Computed values

DFT (LDA) gives a neutral gallium-site vacancy (next to 1 Ga, 2 S and 1 Te) in a sheet of Ga₂TeS (periodic cell with 32 atoms) (remark: doubtful: the moment doesn't fit the electron count, so bands are partly filled on this k-mesh) a total magnetic moment per cell of 0.504 Bohr magnetons and a maximum spin magnetic moment on a single atom of 0.066 Bohr magnetons.
MACE-MPA-0 (machine-learned potential) gives a bismuth-on-germanium substitution in Sc₃GeS₂ (space group P3̄m1) (1 in every 4 substituted) a substitution energy E_sub of 0.9 eV.